{"compound": "Ni3PdGa3Al", "space_group": "R3", "method": "r2SCAN", "3d-projected local density of states at the Fermi level per eV per nickel atom": 0.37, "4d-projected local density of states at the Fermi level per eV per palladium atom": 0.14, "4s-projected local density of states at the Fermi level per eV per gallium atom": 0.042, "4p-projected local density of states at the Fermi level per eV per gallium atom": 0.21, "3p-projected local density of states at the Fermi level per eV per aluminum atom": 0.18}